formula  space group  system  theory  remark  isotropic component of the aluminum-27 hyperfine interaction [MHz]  b(²⁷Al) = (A∥ − A_iso)/2 [MHz]
wurtzite AlN  P63mc  Ge on Al's site next to Mg on Al's site, charge +1, spin 1/2, about Cs symmetry, nucleus: Al with 4 N at 1.87 to 1.91 Å, 1.91 Å from the atom with the most spin, mean of 2 alike  DD-PBE0 on HSE06 geometries  the isotropic part lacks core polarization  -25.9  1.01
α-Al2O3  R-3c  interstitial Ni, charge +2, spin 1, about S6 symmetry, nucleus: Al with 6 O at 1.82 to 1.98 Å and 1 Ni at 2.24 Å, 2.24 Å from the atom with the most spin, mean of 2 alike  DD-PBE0 on HSE06 geometries  the isotropic part lacks core polarization  -5.28  1.15